Simulation summary

Crystal; Space group; Theory; Remark; Enthalpy of formation [eV per atom]
NaSr2RbCl6; R3; r2SCAN; -; -2.5
SnPt₂HfCa; I-4m2; r2SCAN; -; -0.9
stannite-type CdCu₂SiTe₄; -; LDA; doubtful: it includes the strain energy of another functional's geometry; -0.1
Ca₂GeO₄; Ama2; vdW-DF-cx; -; -2.8